Simulation summary

Formula & Space group & System & Functional & Calculated minimum vertical band gap [eV] \\
\hline
CsPbTlCl6 & P312 & +2% biaxial strain in the (11-20) plane, other dimensions held & r2SCAN meta-GGA & 2.542 \\